Calculated properties

| formula | system | method | remark | result |
|---|---|---|---|---|
| wurtzite GaN(0001) capacitor with Co(0001) electrodes under short-circuit boundary conditions | 8 cation planes thick, hcp Co strained to fit the film, abrupt single-domain model, at the interface that the polarization points away from | r2SCAN+rVV10 | not checked against measurements; an electrode reconstructed | areal density of contacts from the film's N to the electrode's Co 20.0 per nm²; shortest length of contacts from the film's N to the electrode's Co 1.97 Å; mean length of contacts from the film's N to the electrode's Co 2.15 Å; areal density of contacts from the film's Ga to the electrode's Co 17.1 per nm²; shortest length of contacts from the film's Ga to the electrode's Co 2.71 Å; mean length of contacts from the film's Ga to the electrode's Co 2.80 Å |
| a shorted capacitor of wurtzite Al0.67Sc0.33N (0001) between Co-ended CoAl(001) electrodes | 8 cation planes thick, ordered alloy with zigzag chains of the rarer cation, CsCl-type CoAl strained to fit the film, abrupt single-domain model, at the interface that the polarization points away from | r2SCAN+rVV10 | not checked against measurements | areal density of contacts from the film's N to the electrode's Co 12.1 per nm²; shortest length of contacts from the film's N to the electrode's Co 1.84 Å; mean length of contacts from the film's N to the electrode's Co 1.95 Å; areal density of contacts from the film's Al to the electrode's Co 12.1 per nm²; shortest length of contacts from the film's Al to the electrode's Co 2.51 Å; mean length of contacts from the film's Al to the electrode's Co 2.77 Å |